First-principles data

C12H30N2O14 (space group P-1, No. 2) was studied in r2SCAN+rVV10 shifted to the HSE06 gap, where its direct-transition absorption onset at α = 1 × 10⁴ cm⁻¹ equals 5.07 eV, its calculated onset–gap separation (E_onset − E_gap) equals 0.00 eV, its direct-transition absorption onset at α = 10 × 10⁴ cm⁻¹ equals 6.75 eV, its direct contribution to the absorption coefficient at 589 nm equals 0.00 per μm and its theoretical maximum power conversion efficiency of a 0.5 μm thick solar cell from direct absorption equals 0.0 %.
Within r2SCAN+rVV10, C7H4F2O2 (space group P21/c, No. 14) is found to have a formation energy of -0.56 eV per atom.